{"formula": "Si–Ge scission of Si(OSiH3)2(GeH3)–GeH3 (cluster model, SiGe under native oxide) by F⁻ in aqueous solution", "case": "3 added explicit waters, c(etchant) = 1 mol/L, along the associative path", "xc": "ωB97M-V/C-PCM//B3LYP-D4", "remark": "this method missed its lab check; the change with temperature is unreliable; ωB97M-V's barriers for Ge and SiGe are far above those from measured etch rates", "log10 of the Eyring rate constant per bond (s⁻¹) at 80 °C and 1 M etchant": 6.5}
{"formula": "peroxyacetic acid oxidation of the Ge-Ge bond in GeH(GeH3)(SiH3)-GeH3, a cluster model of SiGe, in water", "case": "+3 explicit H2O, 1 M etchant, 1-step oxidation", "xc": "ωB97M-V/C-PCM//B3LYP-D4", "remark": "this method missed its lab check; the change with temperature is unreliable; B3LYP-D4 and ωB97M-V disagree, so the saddle may be misplaced; probably too high, as this functional overestimates saddles with a long O-O bond; ωB97M-V's barriers for Ge and SiGe are far above those from measured etch rates", "log10 of the Eyring rate constant per bond (s⁻¹) at 80 °C and 1 M etchant": -12.7}
{"formula": "the aqueous cleavage of the Si-N bond of Si(SiH3)2(NH2)-NHSiH3 (a cluster model of silicon-rich nitride) by H3PO4", "case": "3 further explicit waters, etchant at 1 mol/L, associative path", "xc": "LC-ωPBE-D3(BJ)/SMD//B3LYP-D4", "remark": "this method missed its lab check; the change with temperature is unreliable; rough, as its top isn't a saddle; ωB97M-V's Si-N barriers are far below those from measured etch rates", "log10 of the Eyring rate constant per bond (s⁻¹) at 80 °C and 1 M etchant": 9.0, "log10 of the Eyring rate constant per bond (s⁻¹) at 160 °C and 1 M etchant": 7.9}
{"formula": "the aqueous cleavage of the Si-Sb bond of Si(OH)3-SbH2 (a cluster model of antimony-doped silicon) by HF", "case": "3 further explicit waters, etchant at 1 mol/L, associative path", "xc": "PBE0-D3(BJ)/SMD//B3LYP-D4", "remark": "this method missed its lab check; the change with temperature is unreliable", "log10 of the Eyring rate constant per bond (s⁻¹) at 80 °C and 1 M etchant": 3.2}
{"formula": "aqueous cleavage of the Si-O bond of Si(OSiH3)2(CH3)-OSiH3 (a cluster model of a low-k organosilicate) by water (helped by F⁻)", "case": "3 added explicit waters, c(etchant) = 1 mol/L, along the associative path", "xc": "ωB97M-V/C-PCM//B3LYP-D4", "remark": "this method missed its lab check; the change with temperature is unreliable", "log10 of the Eyring rate constant per bond (s⁻¹) at 80 °C and 1 M etchant": -2.3}
{"formula": "the aqueous cleavage of the Si-Ge bond of Si(GeH3)(OH)2-GeH3 (a cluster model of SiGe) by HF with HCl", "case": "3 further explicit waters, etchant at 1 mol/L, its parts already together, associative path", "xc": "ωB97M-V/C-PCM//B3LYP-D4", "remark": "this method missed its lab check; the change with temperature is unreliable; ωB97M-V's barriers for Ge and SiGe are far above those from measured etch rates", "base-10 logarithm of the per-bond Eyring rate in s⁻¹ at 80 °C and a pre-associated etchant concentration of 1 mol L⁻¹": -1.5}
{"formula": "aqueous oxidation of the Ge-Ge bond of Ge(OGeH3)(GeH3)2-GeH3 (a cluster model of germanium under its native oxide) by H2O2", "case": "+3 explicit H2O, 1 M etchant, 1-step oxidation", "xc": "PBE0-D3(BJ)/SMD//B3LYP-D4", "remark": "this method missed its lab check; the change with temperature is unreliable; ωB97M-V's barriers for Ge and SiGe are far above those from measured etch rates", "log10 of the Eyring rate constant per bond (s⁻¹) at 80 °C and 1 M etchant": -9.5}
{"formula": "aqueous cleavage of the Zn-O bond of Zn(OH)(H2O)2-OZn(OH)(H2O)2 (a cluster model of an oxide of In, Ga, Zn or Sn, such as IGZO or ITO) by HO2⁻ (keeping its O-O bond)", "case": "3 extra explicit H2O, [etchant] = 1 M, incoming ligand coordinates to the metal first", "xc": "PBE0-D3(BJ)/SMD//B3LYP-D4", "remark": "this method missed its lab check; the change with temperature is unreliable; the metal has fewer neighbors than in many solids, so may react far more easily than its film; the metal may hold too few waters; ωB97M-V's barriers on metals are below measured ones; forms with a further bridge, which can be much lower, were left out", "log10 of the Eyring rate constant per bond (s⁻¹) at 80 °C and 1 M etchant": 8.1}
{"formula": "aqueous HF-assisted H2O2 oxidation of the Ge-H bond of GeH(SiH3)2-H, a cluster model for SiGe", "case": "one-step oxidation mechanism, with 3 additional explicit waters, etchant as a preformed complex at 1 M", "xc": "ωB97M-V/C-PCM//B3LYP-D4", "remark": "this method missed its lab check; the change with temperature is unreliable; B3LYP-D4 and ωB97M-V disagree, so the saddle may be misplaced; probably too high, as this functional overestimates saddles with a long O-O bond; ωB97M-V's barriers for Ge and SiGe are far above those from measured etch rates", "base-10 logarithm of the per-bond Eyring rate in s⁻¹ at 80 °C and a pre-associated etchant concentration of 1 mol L⁻¹": -11.6}
{"formula": "the aqueous oxidation of the Si-Si bond of SiF3-Si(GeH3)3 (a cluster model of SiGe) by peracetic acid", "case": "3 further explicit waters, etchant at 1 mol/L, multistep oxidation", "xc": "ωB97M-V/C-PCM//B3LYP-D4", "remark": "this method missed its lab check; the change with temperature is unreliable", "log10 of the Eyring rate constant per bond (s⁻¹) at 80 °C and 1 M etchant": 3.3}
{"formula": "aqueous oxidation of the Ge-Ge bond of Ge(OH)2-Ge on an edge of a ten-atom cage cut from germanium and capped with H, as on a (100) face (a cluster model of germanium) by HO2⁻", "case": "stepwise oxidation mechanism, 3 additional explicit waters, etchant concentration 1 mol/L", "xc": "PBE0-D3(BJ)/SMD//B3LYP-D4", "remark": "this method missed its lab check; the change with temperature is unreliable; ωB97M-V's barriers for Ge and SiGe are far above those from measured etch rates", "log10 of the Eyring rate constant per bond (s⁻¹) at 80 °C and 1 M etchant": 3.2}
{"formula": "reaction in which OH⁻, accompanied by N(CH3)4⁺, splits the Si–N bond of the silicon nitride model fragment Si(OH)3-NHSi(OH)3 in an aqueous medium", "case": "3 more waters included explicitly, 1 mol dm⁻³ etchant with its components already associated, proceeds associatively", "xc": "LC-ωPBE-D3(BJ)/SMD//B3LYP-D4", "remark": "this method missed its lab check; the change with temperature is unreliable; ωB97M-V's Si-N barriers are far below those from measured etch rates", "base-10 logarithm of the per-bond Eyring rate in s⁻¹ at 80 °C and a pre-associated etchant concentration of 1 mol L⁻¹": 4.6}
{"formula": "OH⁻-induced rupture of the Ge–Ge bond in the model germanium cluster GeH2(OH)-GeH3 in water with N(CH3)4⁺ present", "case": "3 more waters included explicitly, 1 mol dm⁻³ etchant with its components already associated, proceeds associatively", "xc": "PBE0-D3(BJ)/SMD//B3LYP-D4", "remark": "this method missed its lab check; the change with temperature is unreliable; ωB97M-V's barriers for Ge and SiGe are far above those from measured etch rates", "base-10 logarithm of the per-bond Eyring rate in s⁻¹ at 80 °C and a pre-associated etchant concentration of 1 mol L⁻¹": 1.5}
{"formula": "Si–N bond cleavage by aqueous HF2⁻ in the silicon nitride cluster model SiF3-NHSiH3", "case": "6 added explicit waters, c(etchant) = 1 mol/L, along the associative path", "xc": "PBE0-D3(BJ)/SMD//B3LYP-D4", "remark": "this method missed its lab check; the change with temperature is unreliable; rough, as its top isn't a saddle; ωB97M-V's Si-N barriers are far below those from measured etch rates", "log10 of the Eyring rate constant per bond (s⁻¹) at 80 °C and 1 M etchant": 6.9}
{"formula": "the aqueous cleavage of the Ti-O bond of Ti(OH)3-OTi(OH)3 (a cluster model of TiO2) by HBr", "case": "3 further explicit waters, etchant at 1 mol/L, its parts already together, a path on which the metal first binds the new group", "xc": "ωB97M-V/C-PCM//B3LYP-D4", "remark": "this method missed its lab check; the change with temperature is unreliable; rough, as its top isn't a saddle; the metal has fewer neighbors than in many solids, so may react far more easily than its film; the metal may hold too few waters; ωB97M-V's barriers on metals are below measured ones; forms with a further bridge, which can be much lower, were left out", "base-10 logarithm of the per-bond Eyring rate in s⁻¹ at 80 °C and a pre-associated etchant concentration of 1 mol L⁻¹": 3.7}
{"formula": "reaction in water in which H2O2 oxidizes the Si–C bond of Si(OSiH3)2(OH)-CH3 (a molecular model of an organosilicate low-k material)", "case": "stepwise oxidation mechanism, 3 additional explicit waters, etchant concentration 1 mol/L", "xc": "ωB97M-V/C-PCM//B3LYP-D4", "remark": "this method missed its lab check; the change with temperature is unreliable; probably too high, as this functional overestimates saddles with a long O-O bond", "log10 of the Eyring rate constant per bond (s⁻¹) at 80 °C and 1 M etchant": -14.9}
{"formula": "aqueous reaction in which the HO2⁻ anion oxidizes the germanium–tin bond of the GeSn model cluster GeF3-SnH3", "case": "stepwise oxidation mechanism, 3 additional explicit waters, etchant concentration 1 mol/L", "xc": "ωB97M-V/C-PCM//B3LYP-D4", "remark": "this method missed its lab check; the change with temperature is unreliable; another path, with a much lower barrier, may be taken instead; a lower path may exist; probably too high, as this functional overestimates saddles with a long O-O bond", "log10 of the Eyring rate constant per bond (s⁻¹) at 80 °C and 1 M etchant": 0.4}
{"formula": "H3PO4-mediated Zr–O bond scission in the ZrO2 model cluster Zr(OH)3-OZr(OH)3 in water", "case": "1 supplementary explicit water, [etchant] 1 mol/L, the new group coordinating to the metal as the first step", "xc": "PBE0-D3(BJ)/SMD//B3LYP-D4", "remark": "this method missed its lab check; the change with temperature is unreliable; the metal has fewer neighbors than in many solids, so may react far more easily than its film; the metal may hold too few waters; ωB97M-V's barriers on metals are below measured ones; forms with a further bridge, which can be much lower, were left out", "log10 of the Eyring rate constant per bond (s⁻¹) at 80 °C and 1 M etchant": 5.1, "log10 of the Eyring rate constant per bond (s⁻¹) at 160 °C and 1 M etchant": 6.2}
{"formula": "Si–Si bond rupture by HF in an aqueous medium for silicon modeled as SiH3-SiH3", "case": "4 added explicit waters, c(etchant) = 1 mol/L, along the associative path", "xc": "ωB97M-V/C-PCM//B3LYP-D4", "remark": "this method missed its lab check; the change with temperature is unreliable; a structure keeps a stray imaginary mode", "log10 of the Eyring rate constant per bond (s⁻¹) at 80 °C and 1 M etchant": -4.0}
{"formula": "the aqueous cleavage of the Si-N bond of Si(NH2)2(OH)-NHSiH3 (a cluster model of silicon nitride) by F⁻", "case": "4 further explicit waters, etchant at 1 mol/L, associative path", "xc": "r2SCAN-D4/SMD//B3LYP-D4", "remark": "this method missed its lab check; the change with temperature is unreliable; ωB97M-V's Si-N barriers are far below those from measured etch rates", "log10 of the Eyring rate constant per bond (s⁻¹) at 80 °C and 1 M etchant": 4.0}
{"formula": "oxidation of the Ge–Si bond in GeH(SiH3)2-SiH3 (a cluster model of SiGe) by aqueous H2O2 in the presence of HCl", "case": "one-step oxidation mechanism, with 3 additional explicit waters, etchant as a preformed complex at 1 M", "xc": "r2SCAN-D4/SMD//B3LYP-D4", "remark": "this method missed its lab check; the change with temperature is unreliable; another saddle is lower in this method; ωB97M-V's barriers for Ge and SiGe are far above those from measured etch rates", "base-10 logarithm of the per-bond Eyring rate in s⁻¹ at 80 °C and a pre-associated etchant concentration of 1 mol L⁻¹": -2.5}
{"formula": "aqueous cleavage of the Si-As bond of SiH2(OH)-AsH2 (a cluster model of arsenic-doped silicon) by acid hydrolysis with H3O⁺", "case": "3 added explicit waters, c(etchant) = 1 mol/L, along the associative path", "xc": "PBE0-D3(BJ)/SMD//B3LYP-D4", "remark": "this method missed its lab check; the change with temperature is unreliable; probably too high, as the hydronium must stay beside the bond", "log10 of the Eyring rate constant per bond (s⁻¹) at 80 °C and 1 M etchant": 0.3, "log10 of the Eyring rate constant per bond (s⁻¹) at 160 °C and 1 M etchant": 0.9}
{"formula": "the aqueous oxidation of the Si-Si bond of SiH(OH)2-SiH3 (a cluster model of silicon) by H2O2 with NH3", "case": "3 further explicit waters, etchant at 1 mol/L, its parts already together, multistep oxidation", "xc": "PBE0-D3(BJ)/SMD//B3LYP-D4", "remark": "this method missed its lab check; the change with temperature is unreliable", "base-10 logarithm of the per-bond Eyring rate in s⁻¹ at 80 °C and a pre-associated etchant concentration of 1 mol L⁻¹": 5.0}
{"formula": "OH⁻-mediated Si–O bond scission in the SiO2 model cluster Si(OSiH3)F2-OSiH3 in water", "case": "4 added explicit waters, c(etchant) = 1 mol/L, along the associative path", "xc": "r2SCAN-D4/SMD//B3LYP-D4", "remark": "this method missed its lab check; the change with temperature is unreliable", "log10 of the Eyring rate constant per bond (s⁻¹) at 80 °C and 1 M etchant": 4.3}